Simulation summary

| Compound | Symmetry | Case | Theory | Remark | Result |
|---|---|---|---|---|---|
| InHf6N | R-3 | - | HSE06 | - | average DOS within approximately ±0.4 eV of the Fermi level 0.528 states/eV per atom |
| In3NSb2 | I-4m2 | neutral vacancy on the indium sublattice (V(In)) (next to 4 Sb), 30-atom cell | r2SCAN | - | mean radial shift ⟨Δr⟩ of the defect's first neighbours (negative if inward) -0.498 angstrom; maximum change in position of a host atom 0.608 angstrom |
| Fe3VZr2 | R-3m | - | TM | doubtful | average DOS within approximately ±0.4 eV of the Fermi level 0.910 states/eV per atom; DOS spin polarization near EF -16.90 %; largest on-site spin moment 1.003 Bohr magnetons |
| V4Co4SiGe3 | P-43m | - | PBEsol | doubtful | hole effective mass mh* harmonically averaged over directions 1.406 mₑ |
| Cd3ZnY2Mg | Cm | - | r2SCAN | - | formation energy from the elements -0.32 eV per atom |
| (010)-oriented AlPtY surface | Pnma | 6.6 Å film | r2SCAN | - | average nearest-neighbour interatomic distance 2.638 angstrom; slab thickness d between the centres of the outermost atoms 4.384 angstrom; smallest interatomic separation 2.521 angstrom |
| B2PSb | R3m | arsenic incorporated on the phosphorus sublattice (As(P)) (site 2 of 2), 1 in 18 | r2SCAN | - | unit-cell parameter a 3.480 angstrom; length of lattice vector c 34.09 angstrom; mean dopant–neighbour distance over the 4 closest atoms 2.143 angstrom; lattice volume change on a per-atom basis 0.375 % |
| La8AsTe4S3 | R-3m | neutral vacancy on the lanthanum sublattice (V(La)) (next to 3 S and 3 Te), 32-atom cell, from the pure elements | r2SCAN | - | E_f 2.34 eV |